DFT results

Task: estimate the r²SCAN with half a core hole result for the O atom (of those within 4 Å) whose 1s level changes most at an O vacancy (charge 0) in amorphous InGaZnO4 (cooled at 270 K/ps) (remark: such values missed their lab check; a learned potential made the glass; some sites may ionize in a larger cell; some sites aren't minima in HSE06; some sites include a lasting rearrangement of the glass).
Answer: site-averaged oxygen K-edge X-ray absorption onset for the 3 atoms bound to 2 indium and 2 zinc (taken at 0.25 Mb after 1 eV broadening and calibration to the experimental peak of ZnO) 531.10 eV, O K-edge onset for O bonded to 3 In (σ = 0.25 Mb, 1 eV broadening, calibrated to expt. ZnO peak, avg. of 4 sites) 530.75 eV, site-averaged O K-edge XANES onset energy (3 sites with 1 In, 1 Ga, and 1 Zn nearest neighbors, 0.25 Mb cross-section criterion, 1 eV broadening, energy scale aligned with the measured ZnO peak) 531.03 eV, mean O K-edge centroid energy for 32 sites (528–548 eV window, 1 eV broadening, calibrated against the experimental ZnO peak) 538.67 eV, normalized first moment of the O K-edge XAS over 528–548 eV (1 eV broadening, energy axis aligned to the experimental ZnO peak, lowest of 32 sites) 537.86 eV and center of gravity of the O K-edge absorption spectrum between 528 and 548 eV (broadened by 1 eV, calibrated against the measured peak of ZnO, highest of 32 sites) 539.34 eV